Simulation summary

DFT-r2SCAN predicts that LuY2LaO6 [P3m1, #156] (-0.5% biaxial strain in the (0001) plane) has a lowest ω_opt(Γ) (< 0 if imaginary) of 67.41 1/cm, a relative permittivity ε_r (electronic contribution, averaged over directions) of 4.253, a mean long-wavelength refractive index of 2.062 and a birefringence (n_e − n_o) of -0.045.
DFT-r2SCAN predicts that CuCsC2 [P4/mmm, #123] has a lowest ω_opt(Γ) (< 0 if imaginary) of 28.67 1/cm.
PET-OMat-S (machine-learned potential) gives MoTi3Si4 [Pmm2] a lowest ω_opt(Γ) (< 0 if imaginary) of 119.4 1/cm.
PET-OMat-S (machine-learned potential) predicts that CrVB2 [Amm2, #38] (at 10 GPa) has a lowest ω_opt(Γ) (< 0 if imaginary) of 295.8 1/cm.
DFT-PBEsol predicts that Mg2Zn4Se4STe [P1] has a lowest ω_opt(Γ) (< 0 if imaginary) of 51.99 1/cm, a relative permittivity ε_r (electronic contribution, averaged over directions) of 6.450 and a mean long-wavelength refractive index of 2.540.
DFT-PBEsol predicts that ordered InAl0.5Ga0.5BAs3 [P1, #1] has a lowest ω_opt(Γ) (< 0 if imaginary) of 56.23 1/cm.
EAM (force field) predicts that Pt3NiTa6 [Amm2, #38] (+0.75% biaxial strain in the (100) plane) has a lowest ω_opt(Γ) (< 0 if imaginary) of 39.50 1/cm.
DFT-PBEsol predicts that TiSi2C3 [P3m1, #156] has a lowest ω_opt(Γ) (< 0 if imaginary) of 128.6 1/cm.